Computed values

Ti2Pd2GaSb (space group I-42d), Nb substituting for Ti, 12.5% Nb; GGA-PBEsol; calculated width of the largest electronic gap close to E_F: 0.589 eV; calculated energy gap between occupied and unoccupied states: 0.000 eV
(11-20) rhombohedral WCo surface (space group R-3m), 4.0 Å thick; PBEsol+DMFT; largest lasting magnetic moment of any d shell in the paramagnetic regime: 0.725 μ_B; instantaneous d-shell moment (maximum over sites): 1.578 μ_B; mass enhancement m*/m: 1.961
(10-10) hexagonal Ca2CuAl3 surface (space group P63/mmc), 4.8 Å thick; r²SCAN; average distance from each atom to its closest neighbor: 2.834 Å; geometric slab thickness excluding atomic radii: 3.805 Å; minimum distance between any two atoms: 2.605 Å
trigonal TiNbSi (space group P31m), Ti-site Mg, 1-in-9 replacement; r2SCAN+SOC (remark: doubtful: it includes the strain energy of another functional's geometry); ΔE_sub: 0.91 eV
orthorhombic PtCo3Si2 (space group Pmc21); MACE-MPA-0 (machine-learned potential); formation energy from the elements: -0.46 eV per atom
(100) monoclinic Fe2Pd8Au surface (space group C2/m), 13.2 Å thick; HSE12 (remark: doubtful: it includes the strain energy of another functional's geometry); surface energy: 1.69 J/m^2
rhombohedral Ba3Ag2 (space group R-3), Ag-site Au, 1-in-12 replacement; optB88-vdW; density of electronic states g(E) within roughly 0.4 eV on either side of the Fermi level: 0.875 states/eV per atom
orthorhombic Ti3VO8 (space group Immm); r²SCAN; formation energy from the elements: -3.17 eV per atom